Calculated properties

a fit to the RPA's screening (on r2SCAN's bands) predicts that delafossite AgLuO2 has an inverse range of the screening of 1.38 Å⁻¹. a fit to the RPA's screening (on r2SCAN's bands) predicts that SnSr4Te5 (space group Imm2, No. 44) has an inverse range of the screening of 1.13 Å⁻¹. a fit to the RPA's screening (on r2SCAN's bands) gives Na2GeSe3 (space group Cmc21) an inverse range of the screening of 1.09 Å⁻¹. a fit to the RPA's screening (on r2SCAN's bands) gives NaRbS (space group P4/nmm, No. 129) an inverse range of the screening of 1.17 Å⁻¹. a fit to the RPA's screening (on r2SCAN's bands) predicts that LiHCl2 (space group Pmn2_1, No. 31) has an inverse range of the screening of 1.28 Å⁻¹. a fit to the RPA's screening (on r2SCAN's bands) predicts that NbRa2TlO6 (space group Fm-3m, No. 225) has an inverse range of the screening of 1.40 Å⁻¹. a fit to the RPA's screening (on r2SCAN's bands) gives ZrSeS (space group P3m1, No. 156) an inverse range of the screening of 1.29 Å⁻¹. a fit to the RPA's screening (on r2SCAN's bands) predicts that Na2SbAsSe4 (space group P1, No. 1) has an inverse range of the screening of 1.13 Å⁻¹. a fit to the RPA's screening (on r2SCAN's bands) predicts that alpha-BiB3O6 has an inverse range of the screening of 1.38 Å⁻¹. a fit to the RPA's screening (on r2SCAN's bands) predicts that BiTl3F6 (space group R3, No. 146) has an inverse range of the screening of 1.23 Å⁻¹. a fit to the RPA's screening (on r2SCAN's bands) predicts that cubic SnCsBr3 has an inverse range of the screening of 1.03 Å⁻¹. a fit to the RPA's screening (on r2SCAN's bands) gives ordered NaI0.25Br0.75 (space group Pm-3m, No. 221) an inverse range of the screening of 1.15 Å⁻¹. a fit to the RPA's screening (on r2SCAN's bands) predicts that LiGeBr3 (space group Pnma, No. 62) has an inverse range of the screening of 1.19 Å⁻¹. a fit to the RPA's screening (on r2SCAN's bands) gives SnNa2O2 (space group C2/c, No. 15) an inverse range of the screening of 1.18 Å⁻¹. a fit to the RPA's screening (on r2SCAN's bands) gives Cs2AlBO8H8 (space group P-4, No. 81) an inverse range of the screening of 1.33 Å⁻¹. a fit to the RPA's screening (on r2SCAN's bands) gives KRbTe (space group P4/nmm, No. 129) an inverse range of the screening of 1.08 Å⁻¹.